orthorhombic Tb2Zn2Ga3 intermetallic (space group Cmcm), (101) surface plane
functional: r2SCAN meta-GGA
surface energy: 1.29 J m-2